First-principles data

harmonic transition-state theory on RPBE//rev-vdW-DF2 gives the reaction BN(C(CH3)(NCH3))(CH3)* → Me-amd* + B* on Ru(0001) (Me-amd: N,N'-dimethylacetamidinate) a 200 °C forward rate constant, log10(k/s⁻¹) of -1.8, a 300 °C forward rate constant, log10(k/s⁻¹) of 0.7, a 400 °C forward rate constant, log10(k/s⁻¹) of 2.5 and a base-10 logarithm of the per-site reverse rate constant in s⁻¹ at 300 °C and unit coverages of 8.9.
r2SCAN+rVV10 predicts that the reaction O-SiMe3* + NH2 → O-SiMe2(CH2)* + NH3 (hydrogen abstraction by a radical; following O-H* + SiMe3(NMe2) → O-SiMe3* + HNMe2; the grafted Si is bonded to one O of the surface) on alpha-cristobalite SiO₂ (101) surface, single silanol coverage 4.9 /nm² (slab model with a 1.63 nm² lateral cell) has a TS distance between the N and H atoms that become bonded of 1.34 Å, a transition-state interatomic distance of the C–H bond broken in the reaction of 1.27 Å and a lower bound on ν_imag at the transition state of 1280 cm-1.
r2SCAN meta-GGA gives a Ga atom (neighbours O at 1.80, 1.83, 1.87 and 1.91 Å; nearest metal Zn at 3.05 Å; 4.17 Å from the defect) at an O vacancy (charge +1; the missing O was bonded to 1 In, 1 Ga and 1 Zn; nearest metals Ga at 1.7 Å, Zn at 2.0 Å, In at 2.5 Å, Ga at 3.1 Å and In at 3.5 Å) in In-Ga-Zn oxide (amorphous, 1:3:2 metal atomic ratio) (remark: not checked against measurements; a learned potential made the glass; this method's Ga and In couplings were 30 to 70% too small in two measured radicals; the isotropic part lacks core polarization; this form is never the stable one in HSE06) an a_iso for ⁶⁹Ga of 56.6 MHz, a ⁶⁹Ga hyperfine tensor principal component with the smallest absolute value of 52.3 MHz, a ⁶⁹Ga hyperfine coupling Ayy (intermediate-magnitude principal value) of 52.6 MHz and a largest-magnitude principal value of the ⁶⁹Ga hyperfine tensor of 65.0 MHz.
PBE0-D3(BJ)/SMD//B3LYP-D4 with no outer waters predicts that the aqueous conversion of [In(C4H3O4)(OH)(H2O)4]⁺ (octahedral, singlet, ligand bound by 1 carboxyl O, protonated at carboxyl O) to [In(C4H3O4)(OH)(H2O)5]⁺ (pentagonal bipyramidal, singlet, ligand bound by 1 carboxyl O, protonated at carboxyl O) (balanced by liquid water; ligand, in any protonation state: maleate) (remark: not checked against measurements) has a standard-state Gibbs free energy change (25 °C) of 19.1 kJ mol⁻¹.
r2SCAN+rVV10 predicts that a shorted capacitor of tetragonal (P4mm) BaTiO3 (001) between Cr(001) electrodes (17 cation planes thick, ending in TiO2, bcc Cr strained to fit the film, abrupt single-domain model) (remark: the same calculation in HSE06 missed its lab check; sensitive to spin; carriers spilled into the film in r2SCAN+rVV10, so barriers and fields reflect a pinned band edge, not the interface) has an electron injection barrier at the electrode from which the polarization points away of 0.55 eV, an electron barrier Φe at the interface with positive bound polarization charge of -0.09 eV, a hole barrier height for polarization directed away from the interface of 1.66 eV and a p-type Schottky barrier with polarisation pointing towards the interface of 2.30 eV.
optB88-vdW//r2SCAN+rVV10 predicts that the reaction MoO2Cl2 → MoOCl2* + O* on Si(100)-(2×1) with H-Si-Si-H surface dimers (one H per dimer atom) (1.18 nm² of surface per supercell) (remark: r2SCAN+rVV10 missed its lab check on barriers; a spin crossing wasn't calculated; a structure isn't fully relaxed; the path was followed in a higher electronic state) has an apparent activation energy relative to the separated reactants of 0.60 eV.
ωB97M-V/SMD//B3LYP-D4 gives the aqueous cleavage of the Ge-Ge bond of GeH2(GeH3)-GeH3 (a cluster model of germanium) by HO2⁻ (keeping its O-O bond) (3 additional explicit water molecules, 1 M etchant, direct pathway without adduct formation) (remark: this method missed its lab check; ωB97M-V's barriers for Ge and SiGe are far above those from measured etch rates) an activation free energy at 25 °C (largest rise from the reactants or any earlier minimum) of 105.6 kJ mol⁻¹, a log10 of the reaction rate per bond in 1/s from the Eyring equation at 25 °C with 1 M etchant of -5.7 and a decimal logarithm of the second-order Eyring rate coefficient per bond in dm³ mol⁻¹ s⁻¹ at 25 °C and infinite dilution of -5.7.
r2SCAN-D4//PBE0-D3(BJ) gives the gas-phase reaction Ru(CH2CHCHCH2)(CO)3 → Ru(CH2CHCHCH2)(CO)2 + CO (remark: the same calculation in ωB97M-V missed its lab check) a ΔH_298K of reaction of 183.2 kJ mol⁻¹.
rev-vdW-DF2 gives the band of the bend of OH bonded to two Hf (the highest in wavenumber of 3 such; one mode per cell) at the reacting site after the step OH* + EtSH → SEt* + H2O on (1̄11) facet of monoclinic HfO₂ hydroxylated to 2.3 terminal and 2.3 bridging OH sites per nm² (computational cell 1.3 nm² in area) (remark: not checked against measurements; the product may have lower forms) an IIR per cell (E ⊥ surface) of 1.0 km/mol.
RPBE ΔSCF on r2SCAN+rVV10 geometries predicts that a surface Si atom (bonded to 3 Co and Si, and to O of the adsorbate; 1.3 Å below the adsorbate-free surface's top heavy atom) beside adsorbed atomic O on bare CoSi₂(111) slab whose topmost trilayer is Si–Co–Si (surface coverage 0.91 nm⁻²) (remark: its lab check passed, but had no case like this; a bond of the surface opens) has a Si 2p3/2 core-electron binding energy (CEBE) from EF on a scale anchored to one measured line of 99.99 eV and a binding energy offset of the silicon 2p3/2 photoemission peak from the substrate's own peak of 0.49 eV.
optB88-vdW//rev-vdW-DF2 gives Al(N(CH3)2) adsorbed on Al/Ni-terminated NiAl(110) precovered with 7.5 Cl per nm² (0.94 nm² cell) (remark: the same calculation in rev-vdW-DF2 missed its lab check on clean surfaces) a ΔE_form (ref. Al(s), CH₄(g), NH₃(g), H₂(g)) of -0.16 eV and an adsorption energy relative to that on the clean surface (positive = destabilized) of -0.66 eV.
r2SCAN meta-GGA gives an In atom (with a share of the trapped electrons; neighbours O at 2.10, 2.18 and 2.20 Å; nearest metal Zn at 2.66 Å; 2.08 Å from the defect) at an O vacancy (charge 0; the missing O was bonded to 2 Ga and 1 Zn; nearest metals In at 2.1 Å, Zn at 2.1 Å, Ga at 2.2 Å, Ga at 2.9 Å and In at 3.2 Å) in amorphous InGaZnO₄ (a-InGaZnO₄) (remark: a learned potential made the glass) a number of s electrons gained within the atom's sphere on introducing the defect of 0.21.